DFT results

## Sr8RuIr3O16 (space group I-4)
DFT (r2SCAN) results
N(EF): 0.042 per eV per atom